First-principles data

* Rb2Tb2PuS6 in C2/m: r²SCAN+rVV10 electron effective mass m_e* along the a direction 22 mₑ, electron effective mass m_e* along the b direction 49 mₑ
* silver vanadium selenide (Ag2VSe4) in P-42m: r²SCAN+rVV10 net magnetic moment μ 0.0 μB/atom
* TlCaGeCl5 in C2/c: r²SCAN+rVV10 EFG tensor eigenvalue V_zz for Tl 7.34 ×10²¹ V/m², EFG asymmetry parameter η at the Tl site 0.08, EFG tensor eigenvalue V_zz for Ca 2.09 ×10²¹ V/m², EFG asymmetry parameter η at the Ca site 0.49, Ca NQCC (absolute value) 2.07 MHz, highest pure quadrupole resonance frequency of calcium 0.432 MHz
* lanthanum nickel zinc silicide (La3Ni2Zn2Si4) in Immm: r²SCAN La 5d contribution to N(E_F) in states per eV per La atom 0.85, La 4f contribution to N(E_F) in states per eV per La atom 0.079, Ni 3d contribution to N(E_F) in states per eV per Ni atom 0.63, Zn 3d contribution to N(E_F) in states per eV per Zn atom 0.012, Si 3p contribution to N(E_F) in states per eV per Si atom 0.28
* zirconium cobalt boride (ZrCo3B2) in R-3m: r²SCAN net magnetic moment μ 0.0 μB/atom
* BaAuSn4 in Cmcm: r²SCAN occupation n_5p per Ba atom 6.0, centre of gravity of the occupied Ba 5p states with respect to the Fermi energy -13.77 eV, occupation n_5d per Au atom 9.6, centre of gravity of the occupied Au 5d states with respect to the Fermi energy -5.18 eV, occupation n_5s per Sn atom 1.7, centre of gravity of the occupied Sn 5s states with respect to the Fermi energy -6.85 eV
* HfTi2NiPd3As4 in Pm: r²SCAN occupation n_5d per Hf atom 3.0, centre of gravity of the occupied Hf 5d states with respect to the Fermi energy -3.34 eV, occupation n_3d per Ti atom 2.9, centre of gravity of the occupied Ti 3d states with respect to the Fermi energy -2.27 eV, occupation n_3d per Ni atom 8.9, centre of gravity of the occupied Ni 3d states with respect to the Fermi energy -2.19 eV
* CuAgZnGa in F-43m: r²SCAN interband ε_2 at 3 eV 13, interband ε_2 at 5 eV 4.8